Calculated properties

formula & space group & system & method & remark & result \\
\hline
orthorhombic O$_{5}$TiW & Pmn2$_{1}$, #31 & (100) surface plane, 3.8 Å film & DFT (PBE) & - & γ$_{surf}$ 0.4 J m-2 \\
monoclinic Br$_{6}$CsGe$_{2}$Rb & Pm, #6 & neutral missing Ge atom (v$_\text{Ge}$) (site 2 of 2), 30-atom cell & r2SCAN0 & doubtful & calculated widest gap in the density of states around E$_{F}$ 2.876 eV \\